First-principles data

With HSE06, we obtain for Pb3Cd3(BO3)4 (space group P63/m) a calculated smallest valence-to-conduction band separation at the same k-point of 3.99 eV, a calculated band gap including spin-orbit coupling of 3.74 eV and a calculated spin-orbit-corrected direct band-gap energy of 3.93 eV.

Calculations on monoclinic L-histidine (C6H9N3O2) with r²SCAN+rVV10 yield a splitting of the top two valence bands of 0.18 eV.

With r2SCAN, we obtain for Ti4AuC2Sb (space group P-6m2) a volume per atom of 14.4 Å^3/atom.

Calculations on LiMoSb2O8 (space group Cmmm) with r²SCAN+U yield an electron effective mass me* along the a direction of 0.48 m_e, an electron effective mass along [001] of 0.71 m_e and an electron m* (∥ b) of 0.89 m_e.

With r2SCAN, we obtain for AgCu2GeSe4 (space group I-42m) a volume per atom of 22.5 Å^3/atom.

With r²SCAN+rVV10, we obtain for C4H7InO5 (space group Cmcm) an EFG tensor eigenvalue Vzz for In of -7.54 ×10²¹ V/m², a (Vxx − Vyy)/Vzz at the In site of 0.18, an absolute value of the nuclear quadrupole coupling constant of indium of 141 MHz and a maximum indium nuclear quadrupole resonance (NQR) frequency of 23.4 MHz.

Calculations on Rb2PO3F (space group Pnma) with r2SCAN yield an elastic stiffness C44 of 10.7 GPa, an elastic stiffness C55 of 13.8 GPa and an elastic stiffness C66 of 5.8 GPa.

Calculations on the lanthanum bismuth titanium oxide La2Bi2Ti3O12 (space group Fmm2) with r2SCAN yield an elastic stiffness C11 of 247 GPa, an elastic stiffness C12 of 61.2 GPa, an elastic stiffness C13 of 40.0 GPa, an elastic stiffness C22 of 136 GPa, an elastic stiffness C23 of 52.2 GPa and an elastic stiffness C33 of 228 GPa.